First-principles data

Q: What does DFT-LDA give for a 5-layer stack of MoS2 in AbA BcB AbA BcB CbC stacking (registry given bottom first, anions in caps) (remark: not checked against measurements)?
A: The mean electrostatic potential at layer 2's atoms minus layer 1's (from the bottom) is -66.0 mV, the mean electrostatic potential at layer 3's atoms minus layer 2's (from the bottom) is 78.7 mV, the mean electrostatic potential at layer 4's atoms minus layer 3's (from the bottom) is -81.5 mV and the mean electrostatic potential at layer 5's atoms minus layer 4's (from the bottom) is -15.3 mV.

Task: estimate the rev-vdW-DF2 result for 5-layer WSe2 with AbA BaB AcA BaB AbA stacking (registry given bottom first, anions in caps) (remark: not checked against measurements).
Answer: mean electrostatic potential at layer 2's atoms minus layer 1's (from the bottom) 9.2 mV, mean electrostatic potential at layer 3's atoms minus layer 2's (from the bottom) -50.4 mV, mean electrostatic potential at layer 4's atoms minus layer 3's (from the bottom) 50.4 mV and mean electrostatic potential at layer 5's atoms minus layer 4's (from the bottom) -9.2 mV

Q: What does HSE06 on r²SCAN+rVV10 geometries give for a 5-layer stack of WS2 in AbA BcB CaC BcB AbA stacking (registry given bottom first, anions in caps) (remark: not checked against measurements)?
A: The mean electrostatic potential at layer 2's atoms minus layer 1's (from the bottom) is -41.6 mV, the mean electrostatic potential at layer 3's atoms minus layer 2's (from the bottom) is -48.6 mV, the mean electrostatic potential at layer 4's atoms minus layer 3's (from the bottom) is 48.6 mV and the mean electrostatic potential at layer 5's atoms minus layer 4's (from the bottom) is 41.6 mV.